DFT results

We ran r²SCAN on Ru3O4 [P2/m] and found that its enthalpy of formation is -0.9 eV per atom.

When CrP₂N₅ [P2₁/c, no. 14] is calculated with r²SCAN+rVV10, the volume is 11 Å³ per atom.

We ran r²SCAN on the wurtzite-derived Mg₂SbN₃ (110) surface and found that its surface energy γ is 1.8 J/m^2.

When Sr₂Fe₂O₅ [Ima2, no. 46] is calculated with r²SCAN+U, the crystallographic density Dx is 4.98 g/cc and the signed distance to the hull of all other phases (positive above) is -17 meV per atom.

When LiZn₂InTe₄ [I4̄, no. 82] is calculated with HSE06, the calculated band-gap energy is 1.9 eV.

We ran r²SCAN+U on NaBaFe₃O₆ [Ia3̄, no. 206] and found that its bulk modulus is 82 GPa.

When TeSe₅ [C2, no. 5] is calculated with HSE06, the calculated min. direct gap is 1.49 eV.

We ran r²SCAN on Li₃YMn₂Zr₂N₆ [Cm, no. 8] and found that its highest magnetic moment on any atom is 3.50 Bohr magnetons, its net magnetization is 0.00 T and its magnetic energy difference ΔE = E_other − EFM (lowest-energy other order) is -329 meV per magnetic atom.